Computed values

When an O atom (neighbours Zn at 1.99 Å (which has 4 O), Zn at 2.12 Å (4 O), In at 2.13 Å (3 O), In at 2.19 Å (5 O); 2.62 Å from the defect) at an O vacancy (charge +1; the missing O was bonded to 3 In and 1 Ga; nearest metals In at 2.3 Å, Ga at 2.3 Å, In at 2.4 Å, In at 2.5 Å and In at 3.6 Å) in low-density amorphous InGaZnO<sub>4</sub> (4.75 g/cm³) is calculated with LAK on r²SCAN geometries (remark: a learned potential made the glass; this form is never the stable one in HSE06), the l = 0 component of the spin population in the atom's PAW augmentation sphere is 0.004 electrons and the spin-up minus spin-down p occupancy of the atom's PAW sphere is 0.053 electrons. When an H atom (neighbours Zn at 1.73 Å (which has 4 O); nearest O at 2.36 and 2.38 Å) with the most spin in its sphere at interstitial H (charge 0; as H on metal; nearest metals Zn at 1.7 Å, In at 2.5 Å, Ga at 2.6 Å, In at 2.7 Å and In at 2.7 Å) in amorphous In-Ga-Zn oxide (In:Ga:Zn = 2:1:1) is calculated with LAK on r²SCAN geometries (remark: a learned potential made the glass; this form is never the stable one in HSE06), the l = 0 component of the spin population in the atom's PAW augmentation sphere is 0.211 electrons. When an O atom (neighbours Ga at 1.80 Å (which has 3 O), Ga at 2.04 Å (5 O), Ga at 2.09 Å (5 O); 2.95 Å from the defect) at an O vacancy (charge +1; the missing O was bonded to 3 Ga and 1 Zn; nearest metals Ga at 1.6 Å, Ga at 1.9 Å, Zn at 2.6 Å, Ga at 2.8 Å and Ga at 3.6 Å) in amorphous ternary oxide containing gallium and zinc in a mole ratio of 5 to 1 is calculated with LAK on r²SCAN geometries (remark: a learned potential made the glass; this form is never the stable one in HSE06), the l = 0 component of the spin population in the atom's PAW augmentation sphere is 0.005 electrons and the spin-up minus spin-down p occupancy of the atom's PAW sphere is 0.110 electrons. We ran LAK on r²SCAN geometries on a Ga atom (neighbours O at 1.85, 1.85, 1.86 and 1.93 Å; nearest metal Ga at 3.05 Å; 4.61 Å from the defect) at an O vacancy (charge +1; the missing O was bonded to 1 In and 2 Ga; nearest metals Ga at 1.8 Å, Ga at 2.0 Å, In at 2.1 Å, Ga at 3.6 Å and Ga at 3.6 Å) in amorphous ternary oxide containing indium and gallium in a mole ratio of 1 to 5 (remark: a learned potential made the glass; this form is never the stable one in HSE06) and found that its l = 0 component of the spin population in the atom's PAW augmentation sphere is 0.003 electrons, its spin-up minus spin-down p occupancy of the atom's PAW sphere is 0.003 electrons and its d-orbital spin population in the atom's PAW sphere is 0.001 electrons. When an In atom (neighbours O at 2.11, 2.12, 2.14, 2.17 and 2.27 Å; nearest metal Ga at 3.04 Å; 2.3 Å from the defect) at an O vacancy (charge +1; the missing O was bonded to 1 In, 2 Ga and 1 Zn; nearest metals Ga at 1.8 Å, Ga at 2.3 Å, In at 2.3 Å, Zn at 2.8 Å and Ga at 3.4 Å) in amorphous In-Ga-Zn-O (In:Ga:Zn = 2:3:1) is calculated with LAK on r²SCAN geometries (remark: a learned potential made the glass; this form is never the stable one in HSE06), the l = 0 component of the spin population in the atom's PAW augmentation sphere is 0.020 electrons, the spin-up minus spin-down p occupancy of the atom's PAW sphere is 0.027 electrons and the d-orbital spin population in the atom's PAW sphere is 0.011 electrons. We ran LAK on r²SCAN geometries on a Zn atom (neighbours O at 1.97, 1.99, 1.99 and 2.04 Å; nearest metal Ga at 2.77 Å; 5.29 Å from the defect) at an O vacancy (charge +1; the missing O was bonded to 2 Ga and 1 Zn; nearest metals Ga at 1.5 Å, Ga at 2.0 Å, Zn at 2.1 Å, Ga at 3.3 Å and Ga at 3.4 Å) in amorphous Ga-Zn oxide (Ga:Zn = 1:1) (remark: a learned potential made the glass; this form is never the stable one in HSE06) and found that its l = 0 component of the spin population in the atom's PAW augmentation sphere is 0.003 electrons, its spin-up minus spin-down p occupancy of the atom's PAW sphere is 0.002 electrons and its d-orbital spin population in the atom's PAW sphere is 0.001 electrons. When a Ga atom (neighbours O at 1.90, 1.92, 1.95, 1.99 and 2.01 Å; nearest metal Ga at 2.83 Å; 4.2 Å from the defect) at interstitial H (charge 0; as H on metal; nearest metals Ga at 1.8 Å, Ga at 2.2 Å, Ga at 2.6 Å, Ga at 2.8 Å and Ga at 3.4 Å) in amorphous Ga2O3 is calculated with LAK on r²SCAN geometries (remark: a learned potential made the glass; this form is never the stable one in HSE06), the l = 0 component of the spin population in the atom's PAW augmentation sphere is 0.001 electrons, the spin-up minus spin-down p occupancy of the atom's PAW sphere is 0.001 electrons and the d-orbital spin population in the atom's PAW sphere is 0.001 electrons. We ran HSE06 on r²SCAN geometries on a Ga atom (neighbours O at 1.84, 1.85 and 1.89 Å; nearest metal Zn at 2.61 Å; 1.78 Å from the defect) with the most spin in its sphere at an O vacancy (charge +1; the missing O was bonded to 1 Ga and 2 Zn; nearest metals Zn at 1.6 Å, Ga at 1.8 Å, Zn at 2.4 Å, Ga at 3.2 Å and Zn at 3.4 Å) in amorphous ternary oxide containing gallium and zinc in a mole ratio of 1 to 2 (remark: a learned potential made the glass; this form is never the stable one in HSE06) and found that its l = 0 component of the spin population in the atom's PAW augmentation sphere is 0.076 electrons, its spin-up minus spin-down p occupancy of the atom's PAW sphere is 0.097 electrons and its d-orbital spin population in the atom's PAW sphere is 0.013 electrons.